Simulation summary

formula & symmetry & system & functional & ΔE$_{f}$ [eV atom⁻¹] & observed \\
\hline
Pr3OsI3 & P21/m & - & r2SCAN+rVV10 & -1.10 & - \\
Sr$_{2}$LaFe$_{3}$O$_{9}$ (strontium lanthanum iron oxide) & P$\bar{3}$m1, #164 & - & r2SCAN & -2.46 & - \\
Hf$_{3}$Pb$_{2}$C$_{2}$ (hafnium lead carbide) & P$\bar{3}$m1, #164 & no spin & r2SCAN & -0.69 & - \\
Cs$_{3}$Se$_{2}$Cl & P$\bar{6}$2m, #189 & - & HSEsol & -1.37 & - \\
Li$_{3}$Ni$_{3}$Ge$_{2}$ (lithium nickel germanide) & P$\bar{4}$m2, #115 & - & r2SCAN & -0.33 & - \\
MoO2Cl2 & Pnma & - & PBE & -1.50 & MoO2Cl2 (phase not stated): formation enthalpy -173 kcal/mol, or -1.5 eV/atom \\
NaLu2HF6 & C2/m & - & HSE06 & -3.46 & - \\
PbLuCuSe$_{3}$ (lead lutetium copper selenide) & Cmcm, #63 & - & HSE06 & -1.13 & - \\
intermetallic FeCo$_{2}$Zn & Fm$\bar{3}$m, #225 & - & r2SCAN & -0.05 & - \\
RhNbO4 & I41md & - & r2SCAN & -2.07 & - \\
Cs$_{4}$Fe$_{5}$O$_{10}$ (cesium iron oxide) & I$\bar{4}$, #82 & - & r2SCAN+U & -1.65 & - \\
Sr4MnO5 & Pmn21 & - & r2SCAN & -2.74 & - \\
YCo$_{4}$B (yttrium cobalt boride) & P6/mmm, #191 & - & r2SCAN & -0.20 & - \\
SnSi$_{3}$S$_{8}$ & P$\bar{4}$, #81 & - & r2SCAN+rVV10 & -0.67 & - \\
NdMnCo$_{3}$B (neodymium manganese cobalt boride) & P6/mmm, #191 & - & r2SCAN & -0.19 & - \\
MnGe (manganese germanide) & P6$_{3}$/mmc, #194 & - & r2SCAN & -0.12 & - \\
NaTlTaF7 & Cmcm & - & r2SCAN & -3.19 & - \\
SiS$_{2}$ & R3, #146 & - & HSE06+D3 & -0.70 & SiS2 (Ibam): formation enthalpy -250.6 kJ/mol (298 K) \\
SrCaSi$_{2}$N$_{4}$ & P2$_{1}$, #4 & - & r2SCAN & -1.38 & - \\
BaIrGe (barium iridium germanide) & P2$_{1}$3, #198 & - & PBE & -0.56 & - \\
LiHo(CN$_{2}$)$_{2}$ & Pnma, #62 & - & r2SCAN+rVV10 & -0.89 & - \\
SiO$_{2}$ & I$\bar{4}$2d, #122 & - & r2SCAN & -3.00 & SiO2 (α-quartz, P3121): formation enthalpy -911 kJ/mol (298 K) \\
ScAl$_{2}$Si (scandium aluminum silicide) & P4/nmm, #129 & - & PBE & -0.37 & - \\
intermetallic SrPd$_{2}$AuZn$_{2}$ & Cmmm, #65 & - & r2SCAN & -0.64 & - \\